With rev-vdW-DF2, we obtain for HF/Nb(110), clean surface (intact molecule, surface coverage 0.81 nm^-2) (remark: at best metastable, as a reacted form is lower in r2SCAN+rVV10) a shortest interfacial F-Nb bond, adsorbate F to substrate Nb of 2.43 Å.